Relaxed structures from a DFT study of a free-standing (0001) film of 4 cation layers cut from wurtzite (P63mc) GaN; bare, faces named by its polarization as cut

They can include metastable forms, forms that only their symmetry keeps from distorting, and reference structures, such as a clean host or a free molecule. Many lattices were held, and may come from another functional. Learned potentials proposed many of the starting structures, and made any amorphous part.

A film (4 Ga and 4 N atoms), relaxed in r2SCAN+rVV10:
8
Lattice="3.1847 0 0 1.5923 2.758 0 0 0 21.5" pbc="T T F"
Ga 1.579 0.905 7.029
N 3.171 1.824 6.977
N 1.582 0.909 9.495
Ga 3.174 1.829 9.481
Ga 1.583 0.912 12.021
N 3.175 1.831 12.005
N 1.583 0.911 14.523
Ga 3.175 1.83 14.471
